First-principles data

With DFT-PBEsol, we obtain for a neutral Se vacancy (site 3 of 3) in a sheet of V2Se3 (30-atom cell) a work function of 4.92 eV.

With r2SCAN+rVV10, we obtain for the Sb_{Ge} defect (site 3 of 3) in Sn₃Ge₃Se₂Te₄ (P1, No. 1) (1 in 6) (remark: doubtful) a substitution energy E_sub of 0.63 eV.

Calculations on the (101) FeCoPd₄ surface (P4/mmm, No. 123) (10.5 Å film) with DFT (r2SCAN) yield an average nearest-neighbor distance ⟨dNN⟩ of 2.555 Å, a slab thickness d between the centres of the outermost atoms of 9.630 Å and a smallest interatomic separation of 2.509 Å.

With hybrid DFT (HSE06), we obtain for the (100) TaNb₂C₃ surface (P4/nmm, No. 129) (4.7 Å film) a calculated band gap of 0.00 eV.

With DFT (r2SCAN), we obtain for the (100) PbFCl-type gadolinium oxide chloride surface (5.8 Å film) a largest local spin magnetic moment μ_spin of 6.925 Bohr magnetons.

Calculations on the (010) In₂Ga₂P₃As surface (Cm, No. 8) (8.1 Å film) with DFT (r2SCAN) yield a calculated minimum direct energy gap of 1.979 eV.

Calculations on the V_{N}⁰ defect (site 2 of 2) in Zr₃Mo₃N₄ (R32, No. 155) (40-atom cell, from the pure elements) with DFT (r2SCAN) yield an E_f of 2.66 eV.

Calculations on Mg₃AgCu₂ (P4/mmm, No. 123) with r2SCAN+SOC (remark: doubtful: it includes the strain energy of another functional's geometry) yield a formation enthalpy of -0.11 eV atom⁻¹.